Computed values

| crystal | symmetry | case | functional | orientationally averaged electronic relative permittivity ε$_r$,∞ | zero-frequency electronic refractive index (directional average) |
|---|---|---|---|---|---|
| Ga2 Hf1 Mg1 O6 | R3, No. 146 | uniaxial [11$\bar{2}$0] strain of +2.4%, laterally clamped | r2SCAN+D3(BJ)-ATM | 3.977 | 1.994 |